DFT results

DFT-HSE06 run on RuNiCuAl3 (space group P4mm) finished: electronic density of states near the Fermi level (within about 0.2 eV) = 0.251 states/eV per atom, G_Hill = 84.16 GPa, Young's modulus (Voigt–Reuss–Hill average) = 214.7 GPa, C11 = 267.3 GPa, C12 = 120.4 GPa, C13 = 120.3 GPa
MS-PBEl run on HfTiAl2 (space group P4/mmm), +1.5% shear strain between [001] and [110] finished: electronic density of states near the Fermi level (within about 0.2 eV) = 0.751 states/eV per atom, mean Fermi speed = 4.390 10⁵ m/s, ΔE vs. the undeformed cell = 1.337 meV atom⁻¹, σ_shear = 1.634 GPa
DFT (LDA) run on IrNi4Zn5 (space group P4/mmm) finished: electronic density of states near the Fermi level (within about 0.2 eV) = 0.412 states/eV per atom
DFT-PBEsol run on TaNbW2 (space group Fm-3m) finished: electronic density of states near the Fermi level (within about 0.2 eV) = 0.656 states/eV per atom, mean Fermi speed = 7.341 10⁵ m/s, G_Hill = 83.31 GPa, Young's modulus (Voigt–Reuss–Hill average) = 225.7 GPa, C11 = 399.4 GPa, C12 = 187.6 GPa
LDA (VWN) run on Ag3CuAl4 (space group P4/mmm) finished: electronic density of states near the Fermi level (within about 0.2 eV) = 0.373 states/eV per atom
DFT-HSE06 run on PdAg5 (space group Cmmm), +0.8% biaxial strain in the (100) plane finished: electronic density of states near the Fermi level (within about 0.2 eV) = 0.211 states/eV per atom, ΔE vs. the undeformed cell = 0.785 meV atom⁻¹, average in-plane stress (tensile positive) = 0.851 GPa
HISS run on MgTi2Rh (space group P4mm), at 6 GPa finished: electronic density of states near the Fermi level (within about 0.2 eV) = 0.366 states/eV per atom, mean Fermi speed = 4.153 10⁵ m/s
DFT-r2SCAN run on Li2Hg2PSb (space group R3m), on the lattice of Li2Cd2PSb finished: electronic density of states near the Fermi level (within about 0.2 eV) = 0.063 states/eV per atom
DFT (LDA) run on Cr2AlB (space group P6_3/mmc), +1.6% uniaxial strain along [11-20], other dimensions held finished: electronic density of states near the Fermi level (within about 0.2 eV) = 0.858 states/eV per atom, ΔE vs. the undeformed cell = 2.923 meV atom⁻¹, uniaxial tensile stress (negative in compression) = 5.150 GPa
DFT-r2SCAN run on Zr2SnN (space group R3m), on the lattice of Ti2SnN finished: electronic density of states near the Fermi level (within about 0.2 eV) = 0.274 states/eV per atom, mean Fermi speed = 7.448 10⁵ m/s, ħω_p (directional average) = 5.477 eV, ω_p (basal plane) = 6.344 eV, c-axis unscreened plasma energy = 3.081 eV, mean ρ_0 × λ over crystal directions = 13.08 10⁻¹⁶ Ω m²
DFT-r2SCAN run on Hf2Si (dihafnium silicide) (space group I4/mcm), +2% uniaxial strain along [110] finished: electronic density of states near the Fermi level (within about 0.2 eV) = 0.332 states/eV per atom, ΔE vs. the undeformed cell = 5.392 meV atom⁻¹, uniaxial tensile stress (negative in compression) = 4.632 GPa
DFT-PBEsol run on TiNb2C2 (space group R-3m) finished: electronic density of states near the Fermi level (within about 0.2 eV) = 0.293 states/eV per atom, G_Hill = 133.8 GPa, Young's modulus (Voigt–Reuss–Hill average) = 338.2 GPa, C11 = 444.8 GPa, C12 = 125.0 GPa, C13 = 138.2 GPa
DFT-HSE06 run on Nb3TiC2N2 (space group Pmm2) finished: electronic density of states near the Fermi level (within about 0.2 eV) = 0.311 states/eV per atom
DFT-PBEsol run on Hf2W3CN4 (space group P3m1) finished: electronic density of states near the Fermi level (within about 0.2 eV) = 0.346 states/eV per atom, G_Hill = 213.2 GPa, Young's modulus (Voigt–Reuss–Hill average) = 528.1 GPa, C11 = 621.1 GPa, C12 = 187.0 GPa, C13 = 170.6 GPa
DFT-PBEsol run on CaZnGe (space group F-43m) finished: electronic density of states near the Fermi level (within about 0.2 eV) = 0.110 states/eV per atom, G_Hill = 28.10 GPa, Young's modulus (Voigt–Reuss–Hill average) = 71.96 GPa, C11 = 102.2 GPa, C12 = 30.90 GPa, C44 = 23.94 GPa
DFT-r2SCAN run on BaAg4Sb2 (space group R-3m) finished: electronic density of states near the Fermi level (within about 0.2 eV) = 0.128 states/eV per atom, C11 = 108.4 GPa, C12 = 48.17 GPa, C13 = 28.79 GPa, C33 = 83.75 GPa, C44 = 3.86 GPa
DFT-PBEsol run on V5Co (space group P4/mmm) finished: electronic density of states near the Fermi level (within about 0.2 eV) = 1.072 states/eV per atom, G_Hill = 54.31 GPa, Young's modulus (Voigt–Reuss–Hill average) = 150.2 GPa, C11 = 302.4 GPa, C12 = 190.7 GPa, C13 = 150.7 GPa
SCAN run on HfAu2In (space group Fm-3m) finished: electronic density of states near the Fermi level (within about 0.2 eV) = 0.290 states/eV per atom
DFT-r2SCAN run on W3Al4 (space group I4/mmm) finished: electronic density of states near the Fermi level (within about 0.2 eV) = 0.592 states/eV per atom, G_Hill = 89.02 GPa, Young's modulus (Voigt–Reuss–Hill average) = 229.3 GPa, C11 = 237.1 GPa, C12 = 168.6 GPa, C13 = 130.1 GPa
DFT-r2SCAN run on PtIr2Cu3 (space group P-6m2), +0.75% biaxial strain in the (0001) plane finished: electronic density of states near the Fermi level (within about 0.2 eV) = 1.071 states/eV per atom, ΔE vs. the undeformed cell = 2.382 meV atom⁻¹, average in-plane stress (tensile positive) = 3.523 GPa
revTPSS run on TaIr2Cu (space group I4/mmm) finished: electronic density of states near the Fermi level (within about 0.2 eV) = 0.516 states/eV per atom, mean Fermi speed = 5.365 10⁵ m/s
DFT-r2SCAN run on MoWSi4 (space group Cmmm) finished: electronic density of states near the Fermi level (within about 0.2 eV) = 0.069 states/eV per atom
DFT-HSE06 run on LaCu2Sn3 (space group P6/mmm) (remark: doubtful) finished: electronic density of states near the Fermi level (within about 0.2 eV) = 0.380 states/eV per atom
r2SCAN+rVV10 run on HfSeTe (space group P3m1), +2.4% uniaxial strain along [11-20] finished: electronic density of states near the Fermi level (within about 0.2 eV) = 0.171 states/eV per atom